Simulation summary

Ge in place of one Ir atom 3.8 Å below the Ir(100) surface by rev-vdW-DF2 (remark: the real surface reconstructs, unlike this one) => signed vertical distance of Ge above the clean slab's top atoms -3.78 angstrom, shift of Ge from its lattice site 0.01 angstrom, closest germanium–iridium contact distance 2.72 angstrom, Bader charge of the germanium atom 0.64 e, max. host atom displacement 0.03 angstrom
Ge substituting for one Mo atom at a depth of 4.6 Å in Si-terminated hexagonal MoSi₂(101̄1) by rev-vdW-DF2 => signed vertical distance of Ge above the clean slab's top atoms -4.31 angstrom, shift of Ge from its lattice site 0.45 angstrom, closest germanium–silicon contact distance 2.55 angstrom, closest germanium–molybdenum contact distance 2.87 angstrom, Bader charge of the germanium atom -0.07 e, max. host atom displacement 0.34 angstrom
one Ge atom filling a single Si vacancy in the uppermost plane of the Co/Si-terminated CoSi₂ (110) facet by rev-vdW-DF2 => signed vertical distance of Ge above the clean slab's top atoms 0.22 angstrom, shift of Ge from its lattice site 0.29 angstrom, closest germanium–cobalt contact distance 2.42 angstrom, closest germanium–silicon contact distance 2.57 angstrom, Bader charge of the germanium atom 0.11 e, max. host atom displacement 0.03 angstrom
Ge_Al defect 2.1 Å beneath the Al/Co-terminated (110) surface of CoAl by rev-vdW-DF2 => signed vertical distance of Ge above the clean slab's top atoms -2.12 angstrom, shift of Ge from its lattice site 0.00 angstrom, closest germanium–cobalt contact distance 2.34 angstrom, Bader charge of the germanium atom 0.01 e, max. host atom displacement 0.08 angstrom
Ge in place of one Pd atom 1.9 Å below the Pd(100) surface by rev-vdW-DF2 => signed vertical distance of Ge above the clean slab's top atoms -1.85 angstrom, shift of Ge from its lattice site 0.08 angstrom, closest germanium–palladium contact distance 2.67 angstrom, Bader charge of the germanium atom 0.61 e, max. host atom displacement 0.03 angstrom
Ru(0001) with one top-layer Ru atom replaced by Ge by rev-vdW-DF2 => signed vertical distance of Ge above the clean slab's top atoms 0.14 angstrom, shift of Ge from its lattice site 0.14 angstrom, closest germanium–ruthenium contact distance 2.72 angstrom, Bader charge of the germanium atom 0.05 e, max. host atom displacement 0.06 angstrom
Al-terminated Al₃Ta(110) surface with one Al atom at 5.3 Å depth replaced by Ge by rev-vdW-DF2 => signed vertical distance of Ge above the clean slab's top atoms -5.33 angstrom, shift of Ge from its lattice site 0.01 angstrom, closest germanium–aluminum contact distance 2.71 angstrom, closest germanium–tantalum contact distance 2.84 angstrom, Bader charge of the germanium atom -1.17 e, max. host atom displacement 0.06 angstrom
Ge in place of one Mo atom in the top plane of the Mo(111) surface by rev-vdW-DF2 => signed vertical distance of Ge above the clean slab's top atoms 0.13 angstrom, shift of Ge from its lattice site 0.13 angstrom, closest germanium–molybdenum contact distance 2.65 angstrom, Bader charge of the germanium atom -0.43 e, max. host atom displacement 0.07 angstrom
Ge substituting for one Cu atom at a depth of 1.8 Å in Cu(100) by rev-vdW-DF2 => signed vertical distance of Ge above the clean slab's top atoms -1.71 angstrom, shift of Ge from its lattice site 0.04 angstrom, closest germanium–copper contact distance 2.55 angstrom, Bader charge of the germanium atom 0.08 e, max. host atom displacement 0.08 angstrom
Ge substituting for one Ti atom at a depth of 4.2 Å in Al-terminated γ-TiAl(110), indexed on the four-atom unit cell by rev-vdW-DF2 => signed vertical distance of Ge above the clean slab's top atoms -4.16 angstrom, shift of Ge from its lattice site 0.00 angstrom, closest germanium–titanium contact distance 2.63 angstrom, closest germanium–aluminum contact distance 2.87 angstrom, Bader charge of the germanium atom -1.22 e, max. host atom displacement 0.20 angstrom
Ge in place of one Si atom 2.1 Å below the Ru/Si-terminated CsCl-type RuSi(110) surface by rev-vdW-DF2 => signed vertical distance of Ge above the clean slab's top atoms -2.10 angstrom, shift of Ge from its lattice site 0.00 angstrom, closest germanium–ruthenium contact distance 2.47 angstrom, closest germanium–silicon contact distance 2.94 angstrom, Bader charge of the germanium atom 0.45 e, max. host atom displacement 0.04 angstrom
Ge in place of one Si atom 3.2 Å below the Si-terminated Mo3Si(110) surface by rev-vdW-DF2 => signed vertical distance of Ge above the clean slab's top atoms -3.22 angstrom, shift of Ge from its lattice site 0.01 angstrom, closest germanium–molybdenum contact distance 2.66 angstrom, Bader charge of the germanium atom -0.51 e, max. host atom displacement 0.03 angstrom
Ge substituting for one Rh atom at a depth of 1.2 Å in Rh(110) by rev-vdW-DF2 => signed vertical distance of Ge above the clean slab's top atoms -1.11 angstrom, shift of Ge from its lattice site 0.10 angstrom, closest germanium–rhodium contact distance 2.55 angstrom, Bader charge of the germanium atom 0.51 e, max. host atom displacement 0.05 angstrom
Ge_Ta in TaSi₂(101̄2) (Si-terminated, site depth 0.8 Å), Ge does not stay on-site when relaxed by rev-vdW-DF2 (remark: a host atom moved far off its site) => signed vertical distance of Ge above the clean slab's top atoms -0.02 angstrom, shift of Ge from its lattice site 1.36 angstrom, closest germanium–silicon contact distance 2.64 angstrom, closest germanium–tantalum contact distance 2.80 angstrom, Bader charge of the germanium atom 0.04 e, max. host atom displacement 1.31 angstrom
W(110) with one top-layer W atom replaced by Ge by rev-vdW-DF2 => signed vertical distance of Ge above the clean slab's top atoms 0.32 angstrom, shift of Ge from its lattice site 0.32 angstrom, closest germanium–tungsten contact distance 2.78 angstrom, Bader charge of the germanium atom -0.39 e, max. host atom displacement 0.04 angstrom
Al-terminated Al₃Ti(110) surface with one Al atom at 1.1 Å depth replaced by Ge by rev-vdW-DF2 => signed vertical distance of Ge above the clean slab's top atoms -0.98 angstrom, shift of Ge from its lattice site 0.13 angstrom, closest germanium–titanium contact distance 2.65 angstrom, closest germanium–aluminum contact distance 2.78 angstrom, Bader charge of the germanium atom -1.17 e, max. host atom displacement 0.08 angstrom